quartz-type GeO<sub>2</sub>, magnesium-on-germanium substitution, charge -1, spin 1/2, about C2 symmetry, nucleus: Ge with 4 O at 1.74 to 1.75 Å, 3.74 Å from the atom with the most spin, mean of 2 alike; DD-PBE0 on HSE06 geometries; nuclear quadrupole coupling constant C<sub>Q</sub> of ⁷³Ge 10.3 MHz; net spin within the atom's Voronoi cell 0.000 electrons